Compound	System	Theory	Remark	Minimum bond distance r_min(Si–Si) [angstrom]	Si-Si bond length (max) [angstrom]	d(Si–Hf_ads) [angstrom]
bare Si(100), with buckled dimers (p(2×2))	surface Si atom (bonded to 3 Si, and to Hf of the adsorbate; 0.3 Å below the adsorbate-free surface's top heavy atom) beside the adsorbed product of the step Hf(NEtMe)4 → Hf(NEtMe)3* + NEtMe*, coverage 0.85 per nm²	r2SCAN+rVV10	the product may have lower forms	2.35	2.39	2.66